PBE+D3(BJ) gives a neutral S vacancy (next to 3 Ti) in TiSnS4 (P-3m1) (under -1.2% of biaxial strain in the (0001) plane, 24-atom cell) (remark: doubtful: the moment doesn't fit the electron count, so bands are partly filled on this k-mesh) a computed max. energy gap near EF of 0.397 eV and a computed energy gap between occupied and unoccupied states of 0.000 eV. hybrid DFT (HSE06) gives Mg4Se3Te (#8) (under -1.5% of biaxial strain in the (001) plane ({10-11} on the underlying hexagonal axes)) a computed max. energy gap near EF of 2.891 eV and a computed energy gap between occupied and unoccupied states of 2.891 eV. DFT (PBE) gives a Fe_Ti center (site 3 of 3) in Ba2SrTi3O9 (#8) (1 in 6) (remark: doubtful) a computed max. energy gap near EF of 1.003 eV and a computed energy gap between occupied and unoccupied states of 1.003 eV. DFT (r2SCAN) gives a neutral S vacancy (6-fold site) in BiTaN2S (P-6m2) (30-atom cell, from the pure elements) a defect formation energy of 1.27 eV. SevenNet-0+D3(BJ) (machine-learned potential) predicts that a neutral Zn vacancy in CdZnTe2 (P-4m2) (32-atom cell, from the pure elements) has a defect formation energy of 1.32 eV. DFT (PBEsol) gives wurtzite tin carbide (#186) a cell volume per atom of 16.6 Å3/atom. DFT (PBE) gives TiGeSi2N4O2 (#1) a highest Γ-point phonon frequency of the simulation cell of 997.3 1/cm and a ΔH_mix relative to GeSiN2O (Cm) and TiSiN2O (Cm) of 18.96 meV per atom. PET-OMat-S+D3(BJ) (machine-learned potential) predicts that a neutral V_As center (site 6 of 6) in GaAlAs2 (#8) (36-atom cell, from the pure elements) has a defect formation energy of 3.15 eV. HSE06@PBE predicts that a N_O center (6-fold site) in A-type yttria (#164) (under +1% of biaxial strain in the (0001) plane, 1 in 18) has a computed max. energy gap near EF of 2.745 eV, a computed energy gap between occupied and unoccupied states of 1.615 eV, a net spin magnetisation per cell of 1 μ_B and a maximum spin magnetic moment on a single atom of 0.261 μ_B. When undoped Y2O3 (Ia-3) is measured, the band gap is 5.5 eV. DFT (PBEsol) predicts that Al substituting for Si (next to 4 C) in SiC (Pmma) (1 in 16) has a cell parameter a of 3.007 Å, a b lattice parameter of 3.118 Å, a lattice constant c of 9.136 Å, a doped-site bond distance d_avg, averaged over the 4 nearest neighbours of 1.968 Å and a relative change in volume per atom of 0.858 %. DFT (r2SCAN) gives Nb2CP MAX phase a formation energy per atom of -0.92 eV/atom. rev-vdW-DF2 gives Sn2PtS5Se (#156) a cell parameter a of 3.674 Å and a lattice constant c of 16.84 Å. rigid-ion Morse (force field) predicts that the rutile-type silicon dioxide (110) surface (5.9 Å film) has an E_surf of 1.64 J/m². Experiment gives SiO2 (amorphous) a mean surface energy of 0.259 J/m² (296 K, surface enthalpy, dried precipitated silica gel, heat of solution calorimetry). DFT (LDA) gives the Ti2GaAl (110) surface (#47) (6.9 Å film) an electron work function of 4.52 eV. PBE+D4 predicts that Ba4TeSe3 (Pm-3m) has a formation energy per atom of -1.98 eV/atom. DFT (PBEsol) predicts that the (100) surface of GdFe2Ge2 (I4/mmm) (8.0 Å film) has an E_surf of 1.87 J/m².